Computed values

Li6UO6 (R-3m), (10-11) surface, 5.2 Å film by DFT-PBEsol → ionization potential 4.7 eV
TiNb2Al2 (P4/mbm), neutral H interstitial, 30-atom cell, from the pure elements by DFT (r2SCAN) → defect formation energy -1.0 eV
Mg2MnI4Br2 (C2/m) by hybrid DFT (HSE06) (remark: doubtful: it includes the strain energy of another functional's geometry) → energy of mixing from Mg2MnI6 and Mg2MnBr6 in the P-31m structure 5.158 meV/atom
SrPtAl2 (R-3m), (11-20) surface, 6.5 Å film by MGGAC → work function 3.8 eV
Mn3WO6 (R-3) by DFT (r2SCAN) (remark: not the ground state) → onset of strong absorption (10 per μm) 1.513 eV, refractive index at 589 nm 2.299, refractive index at 193 nm 2.107
Sr5Al6 (P-6m2), Ba substitutional on Sr (14-fold site), 1 in 20 by r2SCAN+SOC → density of states within about 0.4 eV of the Fermi level 0.549 states/eV per atom
CaPtSi (Pnma), (010) slab, 6.5 Å film by rev-vdW-DF2 → work function 3.5 eV
CdS (cadmium(II) sulfide) (P63mc), neutral Cd vacancy (site 1 of 2), 32-atom cell by rSCAN → net spin moment of the cell 1.998 μB, largest spin moment on one atom 0.303 μB